Computed values

At the rev-vdW-DF2 level, Ti(C6H6)* + C6H6* formation from Ti(C6H6)2* on the (210) plane of TiSi with a terminating Si layer (unit cell edges b < c < a) (remark: DFT didn't follow the whole path) shows a Ti–C distance in the transition state, breaking bond of 2.35 Å, a magnitude of the TS imaginary frequency with the slab atoms held fixed of 127 cm-1, a q_Bader(ads) at the TS of 0.22 e and a ZPVE correction to the forward barrier height of -0.03 eV. According to HSE06 on r2SCAN geometries, a Zn atom (bonded to 4 O; 2.63 Å from the defect) at interstitial H (charge -1; as a hydroxyl; nearest metals Ga at 2.4 Å, Zn at 2.6 Å, In at 2.6 Å, Ga at 3.0 Å and Ga at 3.1 Å) in low-density a-InGaZnO4 model with ρ = 4.75 g·cm⁻³ (remark: such values missed their lab check; a learned potential made the glass; metals trap two of the electrons, and in HSE06 such forms are almost never as stable as charge +1; includes a lasting rearrangement of the glass) has a ⁶⁷Zn quadrupole coupling constant (C_Q) of 52.0 MHz.